Calculated properties

Calculations on an O vacancy in monoclinic gallium(III) oxide (O site, CN = 4 (Ga), d_avg = 2.01 Å, M = 0 μB (q = +2), 1 μB (q = +1), metastable at q = +1) with HISS (remark: one charge is never the lowest (negative U); the host also self-traps holes; such values missed their lab check) yield a vertical PL energy, valence band hole captured by the defect at q = +1 of 3.43 eV.

Calculations on an Ag interstitial in low quartz (silica) (total magnetic moment 1 μB for q = 0 and 0 μB for q = -1, metastable configuration at q = -1) with DD-r2SCAN (remark: one charge is never the lowest (negative U); such values missed their lab check) yield a vertical PL energy, conduction band electron captured by the defect at q = 0 of 1.25 eV, a vertical photoionisation energy for electron release from charge state -1 of 4.23 eV, a vertical PL energy, valence band hole captured by the defect at q = -1 of 6.35 eV and a vertical photoionization energy for hole emission from charge state 0 of 9.33 eV.